First-principles data

crystal  space group  case  functional  calculated band-gap energy [eV]
Mg₂Pd₃Sb (magnesium palladium antimonide)  -  (112̄0)-cut slab, slab thickness of about 9 Å, indexed in the ordered cell, Mg atoms nearest the surface replaced with Cd  HSE06  0.0
intermetallic WCo₄  No. 87  -  PBEsol  0.0